Simulation summary

orthorhombic Ra3CaO4 (radium calcium oxide) (space group Cmmm, #65); DFT-r2SCAN; formation enthalpy: -2.6 eV/atom
tetragonal Al2BeSiN4 (space group I-42m, #121); DFT-r2SCAN; formation enthalpy: -1.5 eV/atom
orthorhombic Hg2Li2RbCsSe4 (space group Cmm2, #35); DFT-HSE06 (remark: doubtful: it includes the strain energy of another functional's geometry); formation enthalpy: -1.0 eV/atom
tetragonal YCu4Zn2 intermetallic (space group I4/mmm, #139); DFT-PBEsol; formation enthalpy: -0.2 eV/atom
monoclinic PtNiGeO6 (space group Cm, #8); rVV10; formation enthalpy: -1.0 eV/atom
tetragonal Cu2InAlSe4 (copper indium aluminum selenide) (space group I-42m, #121); DFT-HSE06; formation enthalpy: -0.7 eV/atom
trigonal VZr2S6 (vanadium zirconium sulfide) (space group P-31m, #162); BEEF-vdW; formation enthalpy: -1.3 eV/atom
tetragonal In2GaAlAs4 (indium gallium aluminum arsenide) (space group I-4, #82); r2SCAN+SOC (remark: doubtful: it includes the strain energy of another functional's geometry); formation enthalpy: -0.5 eV/atom
triclinic TaVO5 (tantalum vanadium oxide) (space group P-1, #2); DFT-PBEsol; formation enthalpy: -2.6 eV/atom
monoclinic CoFe3Cu intermetallic (space group P2/m, #10); DFT-r2SCAN; formation enthalpy: 0.1 eV/atom
orthorhombic Ta3NbPt4 intermetallic (space group Fmm2, #42); DFT-r2SCAN; formation enthalpy: -0.7 eV/atom
PbHg2ZnTe4 (space group Pmm2); SCAN (remark: doubtful: it includes the strain energy of another functional's geometry); formation enthalpy: -0.2 eV/atom
orthorhombic In6PAs5 (space group C222, #21); DFT-r2SCAN; formation enthalpy: -0.4 eV/atom
Ti2AgCu (space group P4mm); TM; formation enthalpy: -0.1 eV/atom
hexagonal MoNb4N5 (molybdenum niobium nitride) (space group P-6m2, #187); mBEEF; formation enthalpy: -1.0 eV/atom
trigonal Zn3HgSTe3 (space group P3m1, #156); MS-B86bl; formation enthalpy: -0.4 eV/atom